Calculated properties

## PbTiO3 [R3c]
TASK results
median photon energy of the optical transitions: 7.131 eV

## K4P2Pt [R-3m]
r2SCAN results
calculated band gap: 0.00 eV

## Ga7InSSe7 [P3m1]
rev-vdW-DF2 results
cell volume per atom: 25.1 Å3/atom

## HgPb3S4 [P4/mmm]
MS-B86bl results
calculated band gap: 0.00 eV